First-principles data

- Ba4PdP in P2/m: r2SCAN+rVV10 Ba-5d N(E_F) per eV per Ba atom 0.44, Pd-4d N(E_F) per eV per Pd atom 0.022, P-3p N(E_F) per eV per P atom 0.18
- La6SnO12 in P-1: r²SCAN La-5d N(E_F) per eV per La atom 0.016, La-4f N(E_F) per eV per La atom 0.020, Sn-5s N(E_F) per eV per Sn atom 0.001, Sn-5p N(E_F) per eV per Sn atom 0.002, O-2p N(E_F) per eV per O atom 0.28
- Ba2ZrVS6 in Fm-3m: r²SCAN Ba-5d N(E_F) per eV per Ba atom 0.038, Zr-4d N(E_F) per eV per Zr atom 0.045, V-3d N(E_F) per eV per V atom 0.67, S-3p N(E_F) per eV per S atom 0.32
- Y8C5 in C2/m: r²SCAN Y-4d N(E_F) per eV per Y atom 0.15, C-2p N(E_F) per eV per C atom 0.034
- Ce2RuRh3P4 in P-4m2: r²SCAN Ce-5d N(E_F) per eV per Ce atom 0.31, Ce-4f N(E_F) per eV per Ce atom 1.66, Ru-4d N(E_F) per eV per Ru atom 0.46, Rh-4d N(E_F) per eV per Rh atom 0.23, P-3p N(E_F) per eV per P atom 0.20
- NaBaH in P4/nmm: r2SCAN+rVV10 Ba-5d N(E_F) per eV per Ba atom 0.37, H-1s N(E_F) per eV per H atom 0.014
- Ca2La3Mg2 in Cmmm: r²SCAN Ca-3d N(E_F) per eV per Ca atom 0.81, La-5d N(E_F) per eV per La atom 1.21, La-4f N(E_F) per eV per La atom 0.12
- Sr4CdZn in P4/mmm: r²SCAN Sr-4d N(E_F) per eV per Sr atom 0.61, Cd-4d N(E_F) per eV per Cd atom 0.006, Zn-3d N(E_F) per eV per Zn atom 0.005